With DFT-PBEsol, we obtain for a (11-20) slab of rhombohedral CoNiAl6 [R3m, rhombohedral] (slab thickness = 6.9 Å) a WF of 4.2 eV.
With r2SCAN+rVV10, we obtain for the neutral Vac_{As} defect in tetragonal Nb4NiAs [P4/mcc, tetragonal] (24-atom supercell, referenced to the pure elements) a formation energy of 2.1 eV.
Calculations on hexagonal CaIrSn [P-62m, hexagonal] with MS0 yield an electronic DOS in a window of about ±0.2 eV centered on the Fermi energy of 0.482 states/eV per atom.
Calculations on orthorhombic Mg2Rh [Cmcm, orthorhombic] with PET-OMAD-S (machine-learned potential) (remark: without LO-TO splitting) yield a top zone-centre optical mode of 394 cm⁻¹.
With optB86b-vdW, we obtain for the (001) surface of YS2 [P21/c] (11.6 Å film) (remark: doubtful: it includes the strain energy of another functional's geometry) an E_surf of 1.0 J m⁻².
With optPBE-vdW, we obtain for an ultrathin sheet of 1T'-tungsten(IV) telluride [P2_1/m, monoclinic] (2 ML) an electronic DOS in a window of about ±0.2 eV centered on the Fermi energy of 0.177 states/eV per atom.
With hybrid DFT (HSE06), we obtain for orthorhombic PdF4 (palladium(IV) fluoride) [Fdd2, orthorhombic] a calculated band-gap energy of 2.9 eV.
Calculations on rhombohedral Li2MgCoF6 [R3, rhombohedral] with PBEsol+DMFT yield a largest screened d-shell local moment in the paramagnetic phase of 2.929 μ_B and an instantaneous d-shell moment (maximum over sites) of 2.941 μ_B.
With AFQMC, we obtain for monoclinic Te (tellurium) [C2, monoclinic] a cohesive energy E_c of 2.341 eV/atom. Measurements on Te (P3121) find a cohesive energy of 46 kcal/mol (298 K).
Calculations on the neutral Vac_{Cr} defect in orthorhombic CrSi2 (chromium disilicide) [Fddd, orthorhombic] (36-atom simulation cell, Si-rich chemical potentials) with N12 yield a formation energy of 1.3 eV.
With hybrid DFT (HSE06), we obtain for a neutral N interstitial in RuRhCoAl [P3m1] (36-atom cell) a net spin magnetisation per cell of 26.81 μ_B and a highest spin moment of any atom of 2.393 μ_B.
With DFT-PBEsol, we obtain for the neutral Sb_{Ge} defect in trigonal GaGeSb [P-3m1, trigonal] (24-atom supercell) a mean radial displacement of the defect's first coordination shell (positive outward) of 0.155 Å and a maximum host-atom displacement Δr_max of 0.163 Å.
Calculations on the (11-20) surface of NiB4 [R-3m] (10.1 Å film) with vdW-DF3-opt2 (remark: doubtful: it includes the strain energy of another functional's geometry) yield an E_surf of 2.6 J m⁻².
With DFT (r2SCAN), we obtain for cubic ordered Ta0.5Nb0.5W [F-43m, cubic] an electronic DOS in a window of about ±0.4 eV centered on the Fermi energy of 0.690 states/eV per atom.
Calculations on the Co_{Zn} defect (site 2 of 3) in orthorhombic Ba2Zn4In3Sn [C222, orthorhombic] (1 out of 12) with hybrid DFT (HSE06) yield an electronic DOS in a window of about ±0.4 eV centered on the Fermi energy of 0.379 states/eV per atom, a spin polarization near the Fermi level of 0.44 % and a highest spin moment of any atom of 2.067 μ_B.
Calculations on monoclinic InGaTe3 [Cc, monoclinic] with DFT-PBEsol yield a heat of formation of -0.3 eV/atom.